crystal, symmetry, functional, remark, formation energy [eV per atom]
ordered MoS1.5Te0.25Se0.25, P1, r2SCAN+D3(BJ), -, -0.91
SrMg2AsP, Cmmm, DFT-r2SCAN, -, -1.02
V12MoW, P-1, PET-OMat-S (machine-learned potential), -, -0.03
SrMg2Zn2In2, R-3m, PET-MAD-S 1.6 (machine-learned potential), -, -0.29
Mg2Zn4SeS4Te, Cm, MACE-MPA-0 (machine-learned potential), -, -0.89
BaMg2Au4Zn, R-3m, r2SCAN+rVV10, doubtful: it includes the strain energy of another functional's geometry, -0.54
GaTaO4, Pnc2, DFT-r2SCAN, -, -2.66
FeCu8, I4/mmm, MACE-MPA-0 (machine-learned potential), not the ground state, 0.08
Y2Au2Sn, P4_2/mnm, PET-MAD-S 1.6 (machine-learned potential), -, -0.93
Nb2MoVS8, P-6m2, HSE06+D3(BJ), -, -1.17
Pd7Sn4Pb4, Pm, DFT (LDA), doubtful: it includes the strain energy of another functional's geometry, -0.31
Sn2SiSeS3, Cm, PET-OMAD-S (machine-learned potential), -, -0.49